Computed values

Formula & Space group & observed & Method & Remark & Formation energy per atom [eV atom⁻¹] \\
\hline
Nb2SeS & P-6m2 & - & PBEsol & doubtful: it includes the strain energy of another functional's geometry & -0.9 \\
ScAl5N6 & R3 & - & PBEsol & - & -1.5 \\
Cs2SnGeCl6 & Pm & - & SevenNet-0 (machine-learned potential) & - & -1.5 \\
TiZrC2 & P4/mmm & - & SCAN & doubtful: it includes the strain energy of another functional's geometry & -0.9 \\
SiO2 & P6222 & SiO2 (α-quartz): formation enthalpy = -910.7 kJ/mol (298 K, assessed for consistency with phase equilibria) & PBE & - & -2.8 \\
PtNi2 & Cmcm & - & r²SCAN & doubtful: it includes the strain energy of another functional's geometry & -0.1 \\
Mo2Zr2TiN5 & R-3m & - & WC & - & -1.5 \\
Ni2Co21B6 & Fm-3m & - & PBE & - & -0.1 \\